crystal, space group, system, method, result
BaLa2In2O7, "P42/mnm, tetragonal", -, r²SCAN, E_f -2.82 eV/atom
NaLi2BaYCd2Sb4, "P21/m, monoclinic", (11-4) surface, r²SCAN, γ_surf 0.50 J m⁻²
NaGeN, "P63mc, hexagonal", -, r²SCAN, net magnetic moment μ 0.00 μB per atom
stannite Cu2ZnGeTe4, -, -, r²SCAN, net magnetic moment μ 0.00 μB per atom